Simulation summary

HSE06 hybrid DFT gives trigonal Mn2SnF6 (space group P-31m, no. 162) a largest single-site spin moment (m_max) of 4.453 μ_B.
WC gives LiMnAsO5 (space group P-1) a largest single-site spin moment (m_max) of 2.505 μ_B.
MS-B86bl gives the (11-20) surface of YIr2O6 (space group P-31m) (5.2 Å film) (remark: not the ground state) a largest single-site spin moment (m_max) of 0.799 μ_B.
GGA-PBEsol gives the (10-10) facet of trigonal Cs2UI6 (space group P-3m1, no. 164) (14.3 Å thick film) a largest single-site spin moment (m_max) of 2.152 μ_B.